## the reaction 2 W(s) + NH3(g) → W2N(s) + 3/2 H2(g)
r2SCAN+rVV10//rev-vdW-DF2 results
remark: not checked against measurements
electronic energy change of the reaction, ΔE: 0.22 eV
reaction free energy at 200 °C with each gas at 1 bar: -0.22 eV
reaction free energy at 300 °C with each gas at 1 bar: -0.25 eV
reaction free energy at 400 °C with each gas at 1 bar: -0.29 eV

## reaction 5 TiCpCl3(g) + 63/2 SiH2I2(g) → Ti5Si3(s) + 5 CpH(g) + 21 SiHI3(g) + 15/2 SiCl2(g) + 37/2 H2(g)
r2SCAN+rVV10//rev-vdW-DF2 results
remark: this method missed its lab check, putting depositions too far uphill
electronic energy change of the reaction, ΔE: 19.51 eV
reaction free energy at 200 °C with each gas at 1 bar: 10.37 eV
reaction free energy at 300 °C with each gas at 1 bar: 8.65 eV
reaction free energy at 400 °C with each gas at 1 bar: 6.89 eV

## the reaction 9 Cu(acac)2(g) + 22 Al(CH3)3(g) → Cu9Al4(s) + 18 Al(acac)(CH3)2(g) + 30 CH3(g), acac: acetylacetonate
r2SCAN+rVV10//rev-vdW-DF2 results
remark: this method missed its lab check, putting depositions too far uphill
electronic energy change of the reaction, ΔE: -1.58 eV
reaction free energy at 200 °C with each gas at 1 bar: -12.81 eV
reaction free energy at 300 °C with each gas at 1 bar: -14.72 eV
reaction free energy at 400 °C with each gas at 1 bar: -16.62 eV

## reaction Ni(tmeda)Cl2(g) + 10/3 SiH2I2(g) → NiSi(s) + tmeda(g) + 5/3 SiI4(g) + 2/3 SiHCl3(g) + 3 H2(g), tmeda: tetramethylethylenediamine
optB88-vdW//rev-vdW-DF2 results
remark: this method missed its lab check, putting depositions too far uphill
electronic energy change of the reaction, ΔE: -1.87 eV
reaction free energy at 200 °C with each gas at 1 bar: -3.01 eV
reaction free energy at 300 °C with each gas at 1 bar: -3.21 eV
reaction free energy at 400 °C with each gas at 1 bar: -3.41 eV

## reaction Mo(C6H6)2(g) + 3 SiH2Cl2(g) → MoSi2(s) + 2 C6H6(g) + SiCl2(g) + H2(g) + 4 HCl(g)
optB88-vdW//rev-vdW-DF2 results
remark: this method missed its lab check, putting depositions too far uphill
electronic energy change of the reaction, ΔE: 1.73 eV
reaction free energy at 200 °C with each gas at 1 bar: -0.89 eV
reaction free energy at 300 °C with each gas at 1 bar: -1.40 eV
reaction free energy at 400 °C with each gas at 1 bar: -1.92 eV

## reaction Ti(N(CH3)2)2Cl2(g) + 1/2 [AlCl3]2(g) + 5/2 H2(g) → TiAl(s) + HN(CH3)2(g) + CH3NCH2(g) + 5 HCl(g)
r2SCAN+rVV10//rev-vdW-DF2 results
remark: this method missed its lab check, putting depositions too far uphill
electronic energy change of the reaction, ΔE: 8.22 eV
reaction free energy at 200 °C with each gas at 1 bar: 6.06 eV
reaction free energy at 300 °C with each gas at 1 bar: 5.63 eV
reaction free energy at 400 °C with each gas at 1 bar: 5.20 eV

## reaction Ni(EtCp)2(g) + 4 SiH2I2(g) → NiSi2(s) + 2 cyclo[C(CHCH3)CHCHCHCH](g) + 2 SiI4(g) + 5 H2(g)
rev-vdW-DF2 results
remark: this method missed its lab check, putting depositions too far uphill
electronic energy change of the reaction, ΔE: 0.01 eV
reaction free energy at 200 °C with each gas at 1 bar: -2.40 eV
reaction free energy at 300 °C with each gas at 1 bar: -2.81 eV
reaction free energy at 400 °C with each gas at 1 bar: -3.24 eV

## the reaction Ir(CH2CHCHCH2)Cp(g) → Ir(s) + 9/2 C2H2(g) + H2(g)
rev-vdW-DF2 results
remark: this method missed its lab check, putting depositions too far uphill
electronic energy change of the reaction, ΔE: 8.86 eV
reaction free energy at 200 °C with each gas at 1 bar: 4.81 eV
reaction free energy at 300 °C with each gas at 1 bar: 4.08 eV
reaction free energy at 400 °C with each gas at 1 bar: 3.35 eV

## reaction Cu(P(CH3)3)Cp(g) + 25/2 O3(g) → Cu(s) + P(CH3)3(g) + 5 CO2(g) + 25/2 O2(g) + 5/2 H2O(g)
rev-vdW-DF2 results
remark: this method missed its lab check, putting depositions too far uphill
electronic energy change of the reaction, ΔE: -43.16 eV
reaction free energy at 200 °C with each gas at 1 bar: -48.00 eV
reaction free energy at 300 °C with each gas at 1 bar: -49.05 eV
reaction free energy at 400 °C with each gas at 1 bar: -50.08 eV

## reaction 6 Ni(s) + B2H6(g) → 2 Ni3B(s) + 3 H2(g)
RPBE//rev-vdW-DF2 results
remark: not checked against measurements
electronic energy change of the reaction, ΔE: -1.72 eV
reaction free energy at 200 °C with each gas at 1 bar: -3.13 eV
reaction free energy at 300 °C with each gas at 1 bar: -3.34 eV
reaction free energy at 400 °C with each gas at 1 bar: -3.57 eV

## reaction Rh(EtCp)(chd)(g) + 13/2 O3(g) → Rh(s) + C6H6(g) + 7 CO2(g) + 11/2 H2O(g), chd: 1,3-cyclohexadiene
r2SCAN+rVV10//rev-vdW-DF2 results
remark: this method missed its lab check, putting depositions too far uphill
electronic energy change of the reaction, ΔE: -52.03 eV
reaction free energy at 200 °C with each gas at 1 bar: -55.86 eV
reaction free energy at 300 °C with each gas at 1 bar: -56.71 eV
reaction free energy at 400 °C with each gas at 1 bar: -57.55 eV

## reaction Ni(dmap)2(g) + 5/3 Al(CH3)3(g) → NiAl(s) + 2/3 AlH2(dmap)(g) + 4/3 CH3N(CH3)CH2C(CH3)O(g) + 5 CH3(g), dmap: 1-dimethylamino-2-propoxide
optB88-vdW//rev-vdW-DF2 results
remark: this method missed its lab check, putting depositions too far uphill
electronic energy change of the reaction, ΔE: 7.58 eV
reaction free energy at 200 °C with each gas at 1 bar: 3.68 eV
reaction free energy at 300 °C with each gas at 1 bar: 3.00 eV
reaction free energy at 400 °C with each gas at 1 bar: 2.33 eV

## the reaction 2 Ni(CH2CHCH2)Cp(g) + 2 SiHCl3(g) → Ni2Si(s) + 2 CpH(g) + SiCl2(g) + 3 C2H2(g) + 4 HCl(g)
RPBE//rev-vdW-DF2 results
remark: this method missed its lab check, putting depositions too far uphill
electronic energy change of the reaction, ΔE: 7.99 eV
reaction free energy at 200 °C with each gas at 1 bar: 3.14 eV
reaction free energy at 300 °C with each gas at 1 bar: 2.24 eV
reaction free energy at 400 °C with each gas at 1 bar: 1.34 eV

## the reaction 11/8 Mo5Si3(s) + MoO2Cl2(g) → 21/8 Mo3Si(s) + SiO2(s) + 1/2 SiCl4(g)
RPBE//rev-vdW-DF2 results
remark: this method missed its lab check, putting depositions too far uphill
electronic energy change of the reaction, ΔE: -2.76 eV
reaction free energy at 200 °C with each gas at 1 bar: -2.00 eV
reaction free energy at 300 °C with each gas at 1 bar: -1.85 eV
reaction free energy at 400 °C with each gas at 1 bar: -1.71 eV

## reaction Pt(CH3)2(cod)(g) + 45/4 O2(g) → Pt(s) + 10 CO2(g) + 13/2 H2(g) + 5/2 H2O(g), cod: 1,5-cyclooctadiene
rev-vdW-DF2 results
remark: this method missed its lab check, putting depositions too far uphill
electronic energy change of the reaction, ΔE: -44.65 eV
reaction free energy at 200 °C with each gas at 1 bar: -49.39 eV
reaction free energy at 300 °C with each gas at 1 bar: -50.19 eV
reaction free energy at 400 °C with each gas at 1 bar: -51.01 eV

## reaction CoCp(CO)2(g) + Si2H6(g) → CoSi2(s) + CpH(g) + 2 CO(g) + 5/2 H2(g)
r2SCAN+rVV10//rev-vdW-DF2 results
remark: this method missed its lab check, putting depositions too far uphill
electronic energy change of the reaction, ΔE: -0.07 eV
reaction free energy at 200 °C with each gas at 1 bar: -2.19 eV
reaction free energy at 300 °C with each gas at 1 bar: -2.60 eV
reaction free energy at 400 °C with each gas at 1 bar: -3.00 eV